Simulation summary

Compound, Symmetry, Theory, Result
K3Tl2PaSe6, C2/m, r2SCAN+rVV10, reflectance (450 nm) 24 %; reflectance (550 nm) 23 %; reflectance (633 nm) 24 %; reflectance (650 nm) 24 %
MnCu5, C2/m, DFT-r2SCAN, elastic constant (C46) -31.4 GPa
GaCuSc4, Cm, DFT-r2SCAN, net moment 0.33 μB/atom
CdCaCl4, P2/m, r2SCAN+rVV10, hole mass (at 4° from the normal to the ab plane) 2.0 m_e; hole mass (along b) 6.4 m_e; hole mass (at 4° from a) 6.7 m_e
Lu2BaO4, Cmcm, DFT-r2SCAN, energy above hull 45 meV/atom; cohesive energy 6.68 eV/atom; density 8.72 g/cm³
V3Ir2Pt, P4/mmm, r2SCAN+SOC, magnetic anisotropy constant 1.05 MJ/m³; magnetic anisotropy energy 0.27 meV per magnetic atom
URb2S2Br2, I4/mmm, r2SCAN+rVV10, energy of formation -1.83 eV/atom
MnCaTeO6, P312, r2SCAN+U shifted to the HSE06 gap, refractive index at 589 nm (across c) 2.12; refractive index at 589 nm (along c) 1.95